Simulation summary

We ran r2SCAN on r2SCAN+rVV10 geometries on a surface Si atom (bonded to 3 O, and to C of the adsorbate; 1.2 Å below the adsorbate-free surface's top heavy atom) beside reacted C2H4 (inserted into a surface Si-O bond) on amorphous SiO2 with 4.1 OH per nm² (coverage 0.69 per nm²) (remark: one small patch, and a learned potential made the glass; the surface is metastable, as it has a lower form; other products may be lower) and found that its atoms-in-molecules (AIM) charge on Si in the ground state is 3.12 e and its q_Bader(Si) with the core hole (hole charge included) is 2.96 e. We ran r2SCAN ΔSCF on r2SCAN+rVV10 geometries on a C atom (bonded to 3 H and N; one of 8 alike) of intact adsorbed Ti(NMe2)4 on clean amorphous InGaZnO4 (adsorption density 0.86 nm⁻²) (remark: not checked against measurements; one small patch, and a learned potential made the glass; at best metastable, as a reacted form is lower) and found that its C 1s binding energy shift relative to C bonded to 3 H and N in gas-phase TDMAT is 0.29 eV, its initial-state part of the C 1s shift (relative to C bonded to 3 H and N in gaseous Ti(NMe2)4) is 1.37 eV and its final-state (screening) part of the C 1s shift (relative to C bonded to 3 H and N in gaseous Ti(NMe2)4) is -1.08 eV. We ran PBEsol ΔSCF on r2SCAN geometries on a Ga_Si-Zn_Si pair in diamond cubic silicon [Fd-3m, cubic] (charge -1, atom: Ga with 3 Si at 2.37 Å and 1 Zn at 2.88 Å, part of the defect) (remark: such values missed their lab check, which had only other elements; one k-point can split like atoms by about 0.3 eV; less sure, as charge may have moved towards the hole) and found that its Ga 2p binding energy minus that of gallium substituting for silicon in charge state -1 is 0.59 eV. We ran ωB97M-V//ωB97X-D3(BJ) on gaseous TiHCl (name: chlorohydridotitanium) and found that its spin multiplicity of the ground state is 3.